First-principles data

| crystal | symmetry | case | method | result |
|---|---|---|---|---|
| ZnInPS | R3m, rhombohedral | - | DD-r2SCANH with spin-orbit coupling | minimum direct energy gap less the fundamental gap with the dielectric-dependent hybrid DD-r²SCANH 0.00 eV |
| LiLaCu$_2$O$_4$ | I4/mmm, tetragonal | - | r2SCAN+U | maximum local magnetic moment 0.55 μB; μ$_{0M}$ 0.00 T; energy gain of the FM state over the most stable alternative spin configuration -145 meV per magnetic atom |
| LiCoPd$_2$Be$_{14}$ | P3m1, trigonal | - | r²SCAN | bulk elastic modulus 141 GPa |
| RbZnBrCl$_2$ | Pnma, orthorhombic | - | a fit to the RPA's screening (on r2SCAN's bands) | range-separation parameter 1.24 Å⁻¹ |
| W$_6$O$_{15}$N | Cm, monoclinic | - | r2SCAN, for the best-conducting or the mean polarisation | E$_{pl}$ of the lowest plasmon mode (best-conducting or average polarization) 2.12 eV |
| Na$_2$PbNiO$_4$ | C2/c, monoclinic | temperature: 300 | Boltzmann equation in the hybrid HSE06 | mean ratio of phonon linewidth to phonon frequency at 300 K from the Boltzmann equation with HSE06 force constants 3.17 %; coherence (tunnelling) conductivity normalised to total κ$_L$ at 300 K (HSE06 + BTE) 11.35 % |
| HfGe$_2$N$_4$ | R$\bar{3}$m, rhombohedral | - | HSE06+D3 | calculated E$_g$^dir 2.66 eV; density ρ 7.82 g cm⁻³; energy relative to competing phases 74 meV atom⁻¹ |
| Ta2VSi6 | C222 | - | revTPSS | calculated bandgap 0.00 eV |